crystal & theory & remark & standard deviation over sites of the Fermi level, counted upwards from the conduction band minimum, at which the ion takes two electrons and parts into a neutral O vacancy and a distant ion (charge +1) [eV] \\
\hline
fluorine-on-oxygen substitutional defect in amorphous indium-gallium-zinc oxide (In:Ga:Zn molar ratio of 1:4:1) & HISS & a learned potential made the glass; not checked against measurements; some of the neutral vacancies are shallow in r2SCAN, and may ionise in a larger cell & 0.33 \\